Ir(111) on ZrO2(100) (polar orthorhombic hafnia structure); r2SCAN+rVV10 with HSE06 band edges; electron Schottky barrier: 2.28 eV
amorphous HfSiO4 on GaN; r2SCAN with hybrid band edges (remark: a learned potential made the glass); valence band offset (VBO, barrier for holes from GaN into HfSiO4): 1.49 eV